According to PBEsol+SOC, a slab cut parallel to the (0001) plane of CrCo3 (around 8 Å in thickness) (remark: doubtful) has a magnetic moment of 0.3 μB per atom.
According to r2SCAN+D4, a (010)-oriented surface of Rb2CdZn2S4 (C2/m, No. 12) (thickness t = 7.7 Å) has a surface energy of 0.6 J/m^2.
According to r2SCAN, CoSeBr (Pmmn) (remark: doubtful) has a spin polarisation near the Fermi level of 38.94 %.
According to PBEsol, a (101)-oriented surface of Nb2Cu (I4/mcm, No. 140) (thickness t = 9.5 Å) has an electron work function of 4.2 eV.
According to PET-OMat-S (machine-learned potential), a (311)-oriented surface of Ni3Si (trinickel silicide) (Pm-3m, No. 221) (thickness t = 7.3 Å) has a surface energy of 2.3 J/m^2.
At the SevenNet-0 (machine-learned potential) level, CaLa2RhS2O4 (P-1, No. 2) shows a bulk elastic modulus of 79 GPa.
According to rev-vdW-DF2, the (001) surface of Pd5Ag2 (C2/c) (3.6 Å film) (remark: doubtful: it includes the strain energy of another functional's geometry) has a surface energy of 1.7 J/m^2.
At the PBEsol+DMFT level, Zr2CoS4 (Cm, No. 8) shows a calculated energy gap of 0.0 eV.
At the r2SCAN+rVV10 level, a (001)-oriented surface of Y4CoPd (C2/c, No. 15) (thickness t = 10.2 Å) shows an electron work function of 3.0 eV.
At the PBEsol level, Sc2HfZr3Al6 (Imm2) shows a DOS within ~0.4 eV of EF of 0.766 states/eV per atom and an enthalpy of mixing ΔH_mix from the Imma end members ScZr2Al3 and ScHf2Al3 of 2.540 meV per atom.
At the r2SCAN level, a (001)-oriented surface of GdRu2B2 (Fddd, No. 70) (thickness t = 7.3 Å) shows an electron work function of 3.5 eV.
According to HSE06, a (100)-oriented surface of Tl2HgBr4 (C2/m, No. 12) (thickness t = 11.8 Å) has an ionization potential (IP) of 6.4 eV.
At the rMS-RPBEl level, Sc6P3Sb2Bi (C2/m) shows a DOS within ~0.4 eV of EF of 0.263 states/eV per atom.
At the PBEsol level, a neutral V_Br center in Cs2NaAsBr6 (Fm-3m, No. 225) (30-atom simulation cell, with respect to the elemental phases) shows a formation energy of 2.3 eV.
According to PBEsol, ordered Rb2Se0.5Te0.5 (R-3m, No. 166) (remark: doubtful) has a hole effective mass (harmonic mean over directions) of 2.339 m₀.
According to rVV10, a Br_Se center (site 1 of 3) in TaW3S2Se6 (Pmm2, No. 25) (1 in every 12 substituted) has a substitution energy E_sub of 0.4 eV.
At the SevenNet-l3i5 (machine-learned potential) level, an I_S center in Mg2Zn2STe3 (Pm, No. 6) (1 in every 4 substituted) shows a substitution energy E_sub of 0.5 eV.
At the r2SCAN level, a neutral Ti vacancy in TiNbC2 (P4/mmm) (32-atom cell, from the pure elements) shows a formation energy of 6.6 eV.
At the HSE12 level, a (10-10)-oriented surface of Cd2ZnS3 (P63mc, No. 186) (thickness t = 3.5 Å) shows a calculated minimum direct energy gap of 3.471 eV.
According to r2SCAN+D3(BJ), a freestanding sheet of ordered GaSe0.25S0.75 (C2/m, No. 12) (2L) has a calculated minimum direct energy gap of 2.383 eV.
At the PBEsol level, Au3Ag2Sn3 (P63/mcm, No. 193) shows a cell length a of 8.202 Å, a c lattice constant of 5.707 Å, a density of 11.62 g/cm³, a mean nearest-neighbour (NN) spacing of 2.794 Å and a closest atom–atom distance of 2.774 Å.
According to HSE06+D3(BJ), Ca2HgBr6 (C2/m, No. 12) has a CBM effective mass of 0.42 m₀.
According to r2SCAN, a W_Ta center in Li2TaBiO6 (R3, No. 146) (1 in every 4 substituted) has a substitution energy E_sub of 2.3 eV.
At the PBEsol level, a (110)-oriented surface of MgFeIr2 (Fm-3m, No. 225) (thickness t = 4.3 Å) shows an electron work function of 4.3 eV.